Simulation summary

r²SCAN run on C40 niobium disilicide (P6222) finished: average interband dielectric loss factor ε″ over the 800–2500 nm band = 15
r²SCAN run on Mg2MnSc3S8 (C2/m) finished: rigidity modulus = 27.1 GPa, modulus of elasticity = 72.4 GPa, Poisson's ratio = 0.34, theoretical density = 2.78 g/cm^3, incompressibility K = 73.7 GPa, universal anisotropy index (5G_V/GR + KV/KR − 6) = 0.96